Calculated properties

## ordered Na0.5Li1.5SrO2 (Cm, #8)
HSE06 hybrid DFT results
remark: doubtful: it includes the strain energy of another functional's geometry
enthalpy of mixing ΔH_mix from the P-3m1 end members Na2SrO2 and Li2SrO2: 21.84 meV/atom